Calculated properties

Formula, Space group, System, Theory, Remark, Result
methylated silica glass (SiCOH) with three Si atoms per methyl group (simulation cell Si30C10O55H30), -, "reaction Si-O + H2O → Si-OH + H-O of one molecule with one Si-O bond, single typical site: bond length 1.6 Å, Si under attack with 4 O neighbors, departing O with 2 Si neighbors and a bond angle of 164°", PBE0-D3(BJ) on r2SCAN+rVV10 geometries, not checked against measurements; the glass is a bond-switching model, energy of the molecular precursor state relative to the gas-phase molecule plus the empty glass -0.30 eV
beta-trisilicon tetranitride, -, Zr on the Si site (Zr_Si), r2SCAN with HSE06 band edges, such peaks were too low in GaN, luminescence peak if a centre of charge -1 captures a hole radiatively 3.54 eV
boron nitride, #216, "Na on the B site (Na_B), -2 charge state, 1 × 10²⁰ defects per cm³, excluding phonon scattering by free carriers", HSE06 (partly with r2SCAN force constants) + T-matrix and Boltzmann transport, the same calculation in r2SCAN missed its lab check on dopants that give free carriers; the defect's scattering is probably a little low, phonon thermal conductivity at 300 K with mean free paths limited to 20 nm by boundary scattering 55.2 W/(m·K); phonon thermal conductivity at 300 K with mean free paths limited to 100 nm by boundary scattering 129 W/(m·K); phonon thermal conductivity at 300 K with mean free paths limited to 1000 nm by boundary scattering 221 W/(m·K)
a-InGaZnO4 (cooling rate 270 K/ps), -, "Zn atom (with a share of the trapped electrons; neighbours O at 1.89, 1.94 and 2.07 Å; nearest metal In at 2.50 Å; 3.5 Å from the defect) at interstitial H (charge -1; as a hydroxyl; nearest metals Ga at 2.5 Å, Zn at 2.6 Å, Ga at 2.6 Å, In at 2.8 Å and Ga at 3.0 Å)", r2SCAN, "a learned potential made the glass; metals trap two of the electrons, and in HSE06 such forms are almost never as stable as charge +1; includes a lasting rearrangement of the glass", excess s-electron population in the atomic sphere over that of the same atom in the absence of the defect 0.07
interstitial of Ga within the atomic layer of free-standing single-layer GaS, -, -, dielectric-dependent range-separated hybrid r2SCAN, the same atoms are lower as another defect; such values missed their lab check, (+/0) thermodynamic transition level above the valence band edge 2.17 eV; (+/0) thermodynamic transition level below the conduction band edge 2.12 eV; defect level ε(+1/0) with respect to the vacuum level -5.16 eV; (0/-) thermodynamic transition level above the valence band edge 2.83 eV; (0/-) thermodynamic transition level below the conduction band edge 1.46 eV; defect level ε(0/-1) with respect to the vacuum level -4.50 eV
reaction Mo((CH3)3CN)2(N(CH3)2)2(g) + 2 SiH2I2(g) → MoSi2(s) + (CH3)3CNH2(g) + CH3C(CH2)CH3(g) + 2 CH3NCH2(g) + 1/2 H2(g) + 1/2 N2(g) + 4 HI(g), -, -, ωB97M(2) with measured sublimation enthalpies and rev-vdW-DF2's formation energy of the solid, the same calculation in ωB97M-V missed its lab check, reaction enthalpy at 298 K 2.25 eV
NH2NH(ads) → NH2(ads) + NH(ads) on Ru(0001), -, -, optB88-vdW//rev-vdW-DF2, not checked against measurements, "reaction energy relative to isolated adsorbed species, without coadsorbate interactions -1.61 eV"
wurtzite AlN with Y on 4.17% of the cation sites, -, "stress-free, one quasi-random Al46Y2N48 cell", LDA, -, "ε⊥^S (static, E ⊥ c) 8.43; ε33^S (static) 10.04"
reaction AlH2(Me-amd)* → AlH(Me-amd)* + H* on Al/Co-terminated CoAl(110), -, "Me-amd: N,N'-dimethylacetamidinate", harmonic transition-state theory on rev-vdW-DF2, this method missed its lab check on barriers, "log10 of the site-normalized backward rate constant in s⁻¹ at unit coverages, 300 °C 11.9; log10 of the reaction probability per gas-surface collision at 300 °C 0.0"
wz-ZnO alloyed with Se at an anion fraction of 4.17%, -, "no external stress, supercell composition Zn48O46Se2", LDA, not checked against measurements, a-axis length 3.216 angstrom; c 5.199 angstrom
the gas-phase dissociative electron attachment e⁻ + CI → C + I⁻, -, -, B2GP-PLYP-D3(BJ)//ωB97X-D3(BJ), not checked against measurements, thermodynamic threshold (T = 0 K) -0.33 eV
ZrB2, P6/mmm, "AlB2-type structure, in shear on (0001) along [2-1-10], other stresses relaxed", r2SCAN, -, minimum eigenvalue of the acoustic tensor at 14% shear strain 124.2 GPa; minimum eigenvalue of the acoustic tensor at 21% shear strain 60.8 GPa
gas-phase dissociative electron attachment e⁻ + MoEtCl3 → MoCl3 + C2H5⁻, -, -, PBE0-D3(BJ)//ωB97X-D3(BJ), not checked against measurements, thermodynamic threshold (T = 0 K) 2.56 eV
gaseous Sn(acac), -, name: (acetylacetonato)tin, binary-encounter-Bethe (BEB) theory on Hartree-Fock orbitals with an ωB97M-V threshold, not checked against measurements, 50 eV total electron ionisation (EI) cross-section 16.9 Å²; 70 eV total electron ionisation (EI) cross-section 17.8 Å²; 100 eV total electron ionisation (EI) cross-section 17.3 Å²; 200 eV total electron ionisation (EI) cross-section 13.7 Å²; 500 eV total electron ionisation (EI) cross-section 8.09 Å²; 1000 eV total electron ionisation (EI) cross-section 4.91 Å²
borophosphosilicate glass (BPSG) with 3 B and 2 P atoms per 14 Si atoms (Si28B6P4O75 cell), -, "one CO molecule, migration bottleneck in a single cell, within a ring of 5 Si, 1 B, 1 P and 7 O, nearest atom of the unperturbed glass 2.03 Å from the center, C–O the shortest contact at 2.41 Å", PBE0-D3(BJ) on r2SCAN+rVV10 geometries, not checked against measurements; the glass is a bond-switching model, "permeation activation energy EP (maximum along the most favorable pathway through the glass, measured from the free gas) 0.80 eV; diffusion activation energy ED (maximum along the most favourable pathway through the glass, measured from the most stable site) 1.03 eV"
conversion of adsorbed CH3C(CH)O and adsorbed oxygen into adsorbed CH3C(C)O and adsorbed OH on Cu(111), -, -, r2SCAN+rVV10//rev-vdW-DF2, not checked against measurements, "reaction energy relative to isolated adsorbed species, without coadsorbate interactions 0.29 eV"